DFT results

Fe9CoPt2 (C2/m), (001) biaxial strain, ε = +1.5% by EAM (force field) => E_strain 6.010 meV/atom, average in-plane stress (σxx + σyy)/2 (tensile > 0) 5.365 GPa
C5FeO5 (C2/c), (001) in-plane biaxial strain of +2%, no out-of-plane cell relaxation by PET-OMat-S+D3(BJ) (machine-learned potential) => E_strain 0.622 meV/atom, average in-plane stress (σxx + σyy)/2 (tensile > 0) 0.300 GPa
Co2C (Pnnm), under uniaxial strain of +0.8% in the [001] direction by SevenNet-l3i5 (machine-learned potential) => E_strain 0.343 meV/atom, uniaxial normal stress (compression negative) 1.510 GPa
PrMo2Si2C (P4/mmm), (001) biaxial strain, ε = -2.25% by MACE-MPA-0 (machine-learned potential) => E_strain 23.85 meV/atom, average in-plane stress (σxx + σyy)/2 (tensile > 0) -11.11 GPa
dry ice (CO2), under uniaxial strain of +3% in the [110] direction by rev-vdW-DF2 => E_strain 0.069 meV/atom, uniaxial normal stress (compression negative) 0.310 GPa
Rb2CaSe2O8 (R-3m), -1.5% biaxial strain in the (0001) plane by PET-OMat-S (machine-learned potential) => E_strain 1.884 meV/atom, average in-plane stress (σxx + σyy)/2 (tensile > 0) -1.262 GPa
Cu6Hf2TaAs6 (P-31m), (11-20) biaxial strain, ε = -1.5% by PET-OMAD-S (machine-learned potential) => E_strain 3.552 meV/atom, average in-plane stress (σxx + σyy)/2 (tensile > 0) -2.401 GPa
Ba2TiSnO6 (Fm-3m), (001) in-plane biaxial strain of -2.25%, no out-of-plane cell relaxation by AM05 => E_strain 17.52 meV/atom, average in-plane stress (σxx + σyy)/2 (tensile > 0) -9.909 GPa